Computed values

NaZn2Ta2F15 [R-3c] by r2SCAN → modulus of rigidity 11 GPa, modulus of elasticity 28 GPa